{"formula": "Mn2 V1", "sg": "Fd-3m, cubic", "xc": "r2SCAN", "B_0 [GPa]": 263}
{"formula": "CsPdO6Br", "sg": "P312", "xc": "r2SCAN", "B_0 [GPa]": 59}
{"formula": "Mg2Hg3S5", "sg": "I-4m2", "xc": "PET-OMAD-S (machine-learned potential)", "B_0 [GPa]": 57}
{"formula": "Na2 O4 Te1", "sg": "Cmcm, orthorhombic", "xc": "MACE-MPA-0 (machine-learned potential)", "B_0 [GPa]": 34}
{"formula": "ordered GaTe0.5Se0.5", "sg": "P-3m1, trigonal", "xc": "PET-OMAD-S+D3(BJ) (machine-learned potential)", "B_0 [GPa]": 36}
{"formula": "Cd7 Se5 Te2", "sg": "R3m, rhombohedral", "xc": "PET-OMAD-S (machine-learned potential)", "B_0 [GPa]": 47}
{"formula": "Al1 Co1 Sc2", "sg": "P4/mmm, tetragonal", "xc": "LDA", "B_0 [GPa]": 104}
{"formula": "C2 Pt1 V5", "sg": "Immm, orthorhombic", "xc": "PET-MAD-S 1.6 (machine-learned potential)", "B_0 [GPa]": 234}
{"formula": "Zn2Cd3S3Se2", "sg": "R3m", "xc": "PET-OMat-S (machine-learned potential)", "B_0 [GPa]": 52}
{"formula": "Mg6 S1 Se4 Te1", "sg": "P3m1, trigonal", "xc": "MACE-MPA-0 (machine-learned potential)", "B_0 [GPa]": 46}
{"formula": "ordered Ge0.5Si0.5O2", "sg": "Cmmm, orthorhombic", "xc": "HSE06", "B_0 [GPa]": 285}
{"formula": "Mn1 Se8 Ti4", "sg": "R-3m, rhombohedral", "xc": "PET-OMat-S (machine-learned potential)", "B_0 [GPa]": 41}
{"formula": "Ru3 Zn1", "sg": "Imm2, orthorhombic", "xc": "MACE-MPA-0 (machine-learned potential)", "B_0 [GPa]": 210}
{"formula": "Ti2SiMoC4", "sg": "C2/m", "xc": "PBEsol", "B_0 [GPa]": 282}
{"formula": "Mg1 Ni1 Sc2", "sg": "P4/mmm, tetragonal", "xc": "r2SCAN", "B_0 [GPa]": 66}
{"formula": "Al2 La6 O1", "sg": "Fm-3m, cubic", "xc": "r2SCAN", "B_0 [GPa]": 41}
{"formula": "LaIr2Ga2", "sg": "P4/nmm", "xc": "PBEsol", "B_0 [GPa]": 148}
{"formula": "RbKNaSb", "sg": "P63mc", "xc": "SevenNet-l3i5 (machine-learned potential)", "B_0 [GPa]": 14}
{"formula": "Ba2CoAgN", "sg": "P4/mmm", "xc": "r2SCAN", "B_0 [GPa]": 61}
{"formula": "Pb2TiTaO6", "sg": "P4/mmm", "xc": "MACE-MPA-0 (machine-learned potential)", "B_0 [GPa]": 158}
{"formula": "Ba4Fe", "sg": "Pm-3m", "xc": "r2SCAN", "B_0 [GPa]": 12}
{"formula": "Hf5 In2 N3", "sg": "R-3m, rhombohedral", "xc": "PET-OMat-S (machine-learned potential)", "B_0 [GPa]": 153}
{"formula": "Hf3 Ni4", "sg": "I4/mmm, tetragonal", "xc": "MACE-MPA-0 (machine-learned potential)", "B_0 [GPa]": 126}
{"formula": "Fe1 O6 Sr2 Ta1", "sg": "P4/mmm, tetragonal", "xc": "PET-OMat-S (machine-learned potential)", "B_0 [GPa]": 152}